AlB2N3 in No. 119, biaxially strained by +1% in the (100) plane by PBEsol+D3(BJ) -> electron effective mass 0.43 m_e